Compound & Symmetry & Theory & Remark & Result & measured \\
\hline
Ni15Ti4O24 & P-3m1 & r2SCAN+DMFT at 600 K with no U on the anions & - & E(α = 5 μm⁻¹) in DMFT (insulator) 2.4 eV; fraction of incident solar energy absorbed by the 200 nm insulating layer in DMFT 38 %; optical absorption coefficient α at λ = 633 nm (DMFT) 2.4 per μm; DMFT-calculated reflectivity R at λ = 633 nm 15 % & - \\
La$_7$Mo$_7$O$_{30}$ & R$\bar{3}$, no. 148 & r2SCAN+DMFT at 600 K with no U on the anions & - & E(α = 5 μm⁻¹) in DMFT (insulator) 1.3 eV; solar-weighted absorptance of a 200 nm layer from dynamical mean-field theory 29 %; optical absorption coefficient α at λ = 633 nm (DMFT) 0.9 per μm; DMFT-calculated reflectivity R at λ = 633 nm 16 % & - \\
alpha-MnSO$_4$ & - & PBEsol+DMFT at 600 K with no U on the anions & - & E(α = 5 μm⁻¹) in DMFT (insulator) 5.9 eV; optical absorption coefficient α at λ = 633 nm (DMFT) 0.0 per μm; DMFT-calculated reflectivity R at λ = 633 nm 7 %; energy gap of the paramagnetic state in the DFT+DMFT calculation of optical properties 4.3 eV; fraction of incident solar energy absorbed by the 200 nm insulating layer in DMFT 0.00 % & - \\
Ca$_2$VO$_4$ & Pbam, no. 55 & r2SCAN+DMFT at 600 K with no U on the anions & - & E(α = 5 μm⁻¹) in DMFT (insulator) 3.3 eV; solar-weighted absorptance of a 200 nm layer from dynamical mean-field theory 12 %; optical absorption coefficient α at λ = 633 nm (DMFT) 1.7 per μm; DMFT-calculated reflectivity R at λ = 633 nm 15 % & - \\
MnFe$_2$O$_5$ & Cc, no. 9 & PBEsol+DMFT at 600 K with no U on the anions & - & E(α = 5 μm⁻¹) in DMFT (insulator) 1.2 eV; optical absorption coefficient α at λ = 633 nm (DMFT) 16.3 per μm; DMFT-calculated reflectivity R at λ = 633 nm 22 %; energy gap of the paramagnetic state in the DFT+DMFT calculation of optical properties 1.0 eV; solar-weighted absorptance of a 200 nm layer from dynamical mean-field theory 74 % & - \\
HgNiMn$_2$O$_6$ & R3, no. 146 & r2SCAN+DMFT at 600 K with no U on the anions & - & E(α = 5 μm⁻¹) in DMFT (insulator) 1.8 eV; solar-weighted absorptance of a 200 nm layer from dynamical mean-field theory 44 %; optical absorption coefficient α at λ = 633 nm (DMFT) 8.5 per μm; DMFT-calculated reflectivity R at λ = 633 nm 26 %; energy gap of the paramagnetic state in the DFT+DMFT calculation of optical properties 1.7 eV & - \\
orthoferrite SmFeO3 & Pnma & PBEsol+DMFT at 600 K with no U on the anions & 4f levels left out & E(α = 5 μm⁻¹) in DMFT (insulator) 3.4 eV; optical absorption coefficient α at λ = 633 nm (DMFT) 0.0 per μm; DMFT-calculated reflectivity R at λ = 633 nm 15 %; energy gap of the paramagnetic state in the DFT+DMFT calculation of optical properties 2.2 eV; solar-weighted absorptance of a 200 nm layer from dynamical mean-field theory 8 % & optical gap = 2.06 eV \\
Ba$_2$Mn$_2$TiSi$_2$O$_9$(PO$_4$) & P$\bar{1}$, no. 2 & PBEsol+DMFT at 600 K with no U on the anions & - & E(α = 5 μm⁻¹) in DMFT (insulator) 3.2 eV; optical absorption coefficient α at λ = 633 nm (DMFT) 0.4 per μm; DMFT-calculated reflectivity R at λ = 633 nm 12 %; energy gap of the paramagnetic state in the DFT+DMFT calculation of optical properties 1.6 eV; fraction of incident solar energy absorbed by the 200 nm insulating layer in DMFT 12 % & - \\
Cr$_3$VO$_6$ & R$\bar{3}$, no. 148 & r2SCAN+DMFT at 600 K with no U on the anions & - & E(α = 5 μm⁻¹) in DMFT (insulator) 1.1 eV; solar-weighted absorptance of a 200 nm layer from dynamical mean-field theory 76 %; optical absorption coefficient α at λ = 633 nm (DMFT) 11.1 per μm; DMFT-calculated reflectivity R at λ = 633 nm 23 % & - \\
VWO4 & I41md & r2SCAN+DMFT at 600 K with no U on the anions & - & E(α = 5 μm⁻¹) in DMFT (insulator) 1.1 eV; solar-weighted absorptance of a 200 nm layer from dynamical mean-field theory 78 %; optical absorption coefficient α at λ = 633 nm (DMFT) 18.8 per μm; DMFT-calculated reflectivity R at λ = 633 nm 22 % & - \\
NbMoO$_4$ & P2/c, no. 13 & r2SCAN+DMFT at 600 K with no U on the anions & - & E(α = 5 μm⁻¹) in DMFT (insulator) 1.3 eV; solar-weighted absorptance of a 200 nm layer from dynamical mean-field theory 67 %; optical absorption coefficient α at λ = 633 nm (DMFT) 9.8 per μm; DMFT-calculated reflectivity R at λ = 633 nm 24 % & - \\